Simulation summary

Within PBE, ZrN (zirconium nitride) [P63/mmc, hexagonal] is found to have an electronic DOS in a window of about ±0.2 eV centered on the Fermi energy of 0.362 states/eV per atom. Within PBEsol, the (100) face of ordered Sr0.5Ca0.5TiO3 [I-42m, tetragonal] (thickness t = 8.1 Å) is found to have an IP of 6.2 eV. Within r²SCAN, β-tin nitride [P63/m, hexagonal] is found to have a ΔHf of 0.2 eV atom⁻¹. Within HSE06@PBE, the (010) surface of Sn2Ge2SeTe3 [Cm] (6.5 Å film) is found to have an IP of 5.0 eV. Within PBE, the (100) face of ordered Si1.5Ge0.5C [C2, monoclinic] (thickness t = 10.2 Å) is found to have a surface formation energy of 0.8 J m-2. A slab model of the (100) surface of VO2 (vanadium dioxide) (~11 Å thick, outermost O replaced by Se) was studied in PBE, where its net spin moment equals 0.3 μ_B/atom. Within TPSS, the (110) face of NbN (niobium nitride) [I41md, tetragonal] (thickness t = 5.1 Å) (remark: doubtful: it includes the strain energy of another functional's geometry) is found to have a surface formation energy of 3.0 J m-2. ordered BeSe0.5S0.5 [P-4m2, tetragonal] was studied in PBE+D3, where its computed energy gap equals 2.5 eV. Within PBE, the (001) surface of CoCu [P2/m] (6.1 Å film) (remark: doubtful: it includes the strain energy of another functional's geometry) is found to have a surface formation energy of 1.6 J m-2. the copper indium tin oxide CuInSnO4 [Imma, orthorhombic] was studied in MACE-MPA-0 (machine-learned potential), where its incompressibility equals 110 GPa. YNi2B2C (yttrium nickel borocarbide) [I4/mmm, tetragonal] was studied in PBE, where its volume equals 11 Å3/atom. Within PBE+rVV10L, the (001) face of B20 cobalt monogermanide (thickness t = 4.6 Å) (remark: doubtful: it includes the strain energy of another functional's geometry) is found to have a surface formation energy of 1.5 J m-2. Within LDA, the (10-11) face of hexagonal close-packed yttrium (thickness t = 8.2 Å) is found to have a surface formation energy of 1.2 J m-2. Within PBEsol, ThTi2O6 [C2/m] is found to have a computed energy gap of 3.0 eV. the titanium molybdenum nitride TiMoN2 [P-3m1, trigonal] was studied in PBEsol, where its lattice constant a equals 2.832 Å, its unit-cell edge length c equals 5.528 Å, its ρ_calc equals 7.434 g cm⁻³, its mean NN distance equals 2.127 Å and its shortest interatomic distance d_min equals 2.113 Å. Within GFN1-xTB (tight binding), ordered Ga0.75Al0.25As0.125P0.625Sb0.25 [Pm, monoclinic] is found to have a volume of 24 Å3/atom.